Formula & Symmetry & System & Method & Remark & Result \\
\hline
gallium nitride & P6$_3$mc, hexagonal & Sc substituting for Ga at the I1 intrinsic stacking fault on (0001), q = 0 & r2SCAN meta-GGA & - & Bader charge on Sc at the site closest to the fault plane 1.90 e; shortest interatomic distance from Sc at the site adjacent to the fault plane (closest site) 2.054 angstrom; QTAIM charge of Sc at a site remote from the fault 1.90 e; shortest interatomic distance to Sc at a site far from the fault 2.055 angstrom; V$_{rel}$ (far from the fault) 5.7 Å^3 \\
added Sc atom in a-Si$_3$N$_4$ & - & charge q = +1, average of all cells & r2SCAN meta-GGA & a learned potential made the glass & atoms-in-molecules charge of Sc at the migration TS 1.84 e; total spin magnetic moment at the top of the migration barrier 0 μB; nearest-neighbour distance of Sc at the migration saddle point 1.97 angstrom; strain energy of the amorphous host at the migration saddle point 7.35 eV \\